First-principles data

monoclinic zirconium tantalum tin sulfide (ZrTaSnS$_6$) [Cm] by r²SCAN+rVV10 => mass density 4.880 g cm⁻³, average nearest-neighbor distance 2.500 Å, unit-cell parameter a 19.04 Å, b lattice parameter 3.561 Å, c 5.856 Å, angle β between the conventional lattice vectors a and c 90.52 deg
orthorhombic cadmium aluminum hydride (CdAlH$_5$) [Immm] by PBEsol => average volume per atom 10.5 Å3/atom
tetragonal intermetallic Pt$_2$CoAl$_4$ [P4/mmm] by HSE06 => average volume per atom 15.0 Å3/atom
trigonal lead tin zinc selenide (PbSnZnSe$_3$) [P3m1] by HSE06 => average volume per atom 32.9 Å3/atom